We ran HSE06 hybrid DFT on ErCuS2 [Pnma] (remark: 4f levels left out) and found that its calculated E_g^dir is 2.73 eV.
When C15H13NO7S [P-1] is calculated with HSE06 hybrid DFT, the calculated E_g^dir is 3.15 eV and the calculated band gap including spin-orbit coupling is 3.10 eV.
We ran HSE06 hybrid DFT on CoMoSeO6 [P21212] and found that its calculated E_g^dir is 4.03 eV.
When TlAcS2 [R-3m] is calculated with HSE06 hybrid DFT, the calculated E_g^dir is 2.84 eV, the calculated band gap including spin-orbit coupling is 2.70 eV and the calculated E_g^dir (with SOC) is 2.70 eV.
When CuAsF6 [Fm-3m] is calculated with HSE06 hybrid DFT, the calculated E_g^dir is 1.02 eV, the calculated band gap including spin-orbit coupling is 1.00 eV and the calculated E_g^dir (with SOC) is 1.00 eV.
When BiFeTaO6 [P42nm] is calculated with HSE06 hybrid DFT, the calculated E_g^dir is 0.62 eV.
We ran HSE06 hybrid DFT on SrLaAgTe3 [Cmcm] and found that its calculated E_g^dir is 1.84 eV, its calculated band gap including spin-orbit coupling is 1.34 eV and its calculated E_g^dir (with SOC) is 1.65 eV.
We ran HSE06 hybrid DFT on Sr2VN3 [C2/c] and found that its calculated E_g^dir is 2.55 eV and its calculated band gap including spin-orbit coupling is 2.55 eV.